Calculated properties

amorphous oxide with a metal composition of In:Ga:Zn = 1:1:4, hydroxyl's H at an O vacancy holding two H (charge +2) by LAK on r2SCAN geometries (remark: such values missed their lab check, which had only other elements; a learned potential made the glass; some sites aren't minima in HSE06) => avg. absolute ²H QCC (C_Q, 6 sites) 0.262 MHz, ²H C_Q magnitude (min. of 6 sites) 0.228 MHz, ²H quadrupole coupling e²qQ/h (C_Q), largest magnitude among 6 sites 0.301 MHz, 1σ spread in the magnitude of C_Q(²H) across 6 sites 0.025 MHz
amorphous ternary oxide containing gallium and zinc in a mole ratio of 1 to 1, H on metal at an O vacancy holding one H (charge -1; with two electrons trapped on metals) by r²SCAN (remark: such values missed their lab check, which had only other elements; a learned potential made the glass; some sites may ionize in a larger cell; some sites aren't minima in HSE06; some sites include a lasting rearrangement of the glass) => avg. absolute ²H QCC (C_Q, 27 sites) 0.070 MHz, ²H C_Q magnitude (min. of 27 sites) 0.044 MHz, ²H quadrupole coupling e²qQ/h (C_Q), largest magnitude among 27 sites 0.090 MHz, 1σ spread in the magnitude of C_Q(²H) across 27 sites 0.012 MHz, ²H NQCC magnitude abs(C_Q), averaged over the 3 sites where it is bonded to 1 Ga 0.078 MHz, ²H NQCC magnitude abs(C_Q), averaged over the 4 sites where it is bonded to 2 Ga 0.081 MHz
amorphous oxide with a metal composition of In:Ga:Zn = 1:2:1, hydroxyl's H at interstitial H (charge +1) by HSE06 on r2SCAN geometries (remark: such values missed their lab check, which had only other elements; a learned potential made the glass; some sites include a lasting rearrangement of the glass) => avg. absolute ²H QCC (C_Q, 32 sites) 0.245 MHz, ²H C_Q magnitude (min. of 32 sites) 0.159 MHz, ²H quadrupole coupling e²qQ/h (C_Q), largest magnitude among 32 sites 0.311 MHz, 1σ spread in the magnitude of C_Q(²H) across 32 sites 0.042 MHz, mean absolute value of C_Q(H-2) over the 8 sites where its O neighbour is bonded to 2 Ga 0.246 MHz, avg. absolute ²H QCC (C_Q, 5 sites, attached O bonded to 1 Ga + 1 Zn) 0.242 MHz
amorphous ternary oxide containing indium and zinc in a mole ratio of 1 to 1, H on metal at an O vacancy holding two H (charge 0) by LAK on r2SCAN geometries (remark: such values missed their lab check, which had only other elements; a learned potential made the glass; some sites aren't minima in HSE06; some sites include a lasting rearrangement of the glass) => mean ²H abs(C_Q), 3 sites bonded to 1 In and 1 Zn 0.068 MHz